First-principles data

Within GGA-PBE, Ge3Sn (P2/m) (remark: without LO-TO splitting) is found to have a top optical phonon of 262 cm⁻¹. Within PET-MAD-S 1.6 (machine-learned potential), Y4P2Te3 (P-43m) (remark: without LO-TO splitting) is found to have a top optical phonon of 223 cm⁻¹.